With AMSET without the carriers' screening of phonons (r²SCAN's bands fitted to HSE06's, with spin-orbit coupling), we obtain for monoclinic Ag2CdP8 [#14] (temperature: 300, bands: hse06, carriers: holes, doping: 19) a μh (AMSET, 300 K) of 120 cm²/(V s), a hole mobility μh at 300 K along the second-highest-mobility axis (AMSET) of 147 cm²/(V s), a polar optical phonon (POP) fraction of intrinsic hole scattering at 300 K of 98 %, a 1/τ_POP (holes, pure crystal, 300 K) of 42.2 per ps, a hole mobility at p = 10¹⁹ cm⁻³ and 300 K (AMSET) of 93 cm²/(V s) and a p-type conductivity at p = 10¹⁹ cm⁻³ and 300 K (AMSET) of 149 S/cm.
Calculations on cubic TiRuIrAl [#216] with r²SCAN yield a density of 10.98 g cm⁻³, an E_compound − E_competing phases of -115 meV atom⁻¹ and a cohesive energy of 6.51 eV per atom.
Calculations on TiNbVB6 [P-6m2] (spin-orbit: if heavy) with phonons alone in r²SCAN, at 300 K yield an intrinsic (phonon-limited) resistivity ρe-ph at T = 300 K (r²SCAN plus SOC correction, if any) of 9.26 micro-ohm cm and a r2SCAN electron mean free path at 300 K, including any spin-orbit correction of 10.3 nm.
With r²SCAN, we obtain for orthorhombic PdPt2Be6 [#21] an enthalpy of formation of -0.56 eV per atom.
With HSE06, we obtain for AgCuPa2N4 [P-6m2] (remark: without LO-TO splitting) an ω_max(Γ) of 713 1/cm.
With r²SCAN+rVV10, we obtain for orthorhombic perovskite AgNbO3 [#57] a density of 6.83 g cm⁻³, an E_compound − E_competing phases of -7 meV atom⁻¹ and a cohesive energy of 5.82 eV per atom. In the lab, AgNbO3 (phase not stated) shows a density of 6.8 g/cm³ (theoretical (X-ray) density).
Calculations on defect chalcopyrite CdAl2Te4 with r²SCAN+rVV10 yield a volume per atom of 32.3 Å^3/atom.
With HSE06, we obtain for SbAs3O6 [P4332] a calculated lowest direct bandgap of 5.04 eV, a calculated E_gap with SO coupling of 5.01 eV, a density of 3.82 g cm⁻³ and an E_compound − E_competing phases of 4 meV atom⁻¹.
With r²SCAN, we obtain for trigonal BaAs2O6(2-1-12) surface [#162] a surface energy of 0.68 J/m^2.
With r²SCAN, we obtain for Hf3TaC4 [R-3m] a transport spin polarization (negative if minority spins dominate) of 0.00 %, a minimum directional plasma frequency of 4.60 eV, a ħω_p (largest principal component) of 5.04 eV, a resistivity–MFP product of 15.6 10⁻¹⁶ Ω m², a ρλ along the best axis of 14.6 10⁻¹⁶ Ω m² and a ρλ figure of merit along the least favorable axis of 18.0 10⁻¹⁶ Ω m².
With strained cells' stresses (r²SCAN), we obtain for tetragonal AuAlGeSe4 [#82] (temperature: 600, bands: hse06, carriers: holes, doping: 19) a P-wave modulus (AMSET input) of 68 GPa.
With r²SCAN, we obtain for CoNi8 [I4/mmm] an enthalpy of formation of -0.01 eV per atom.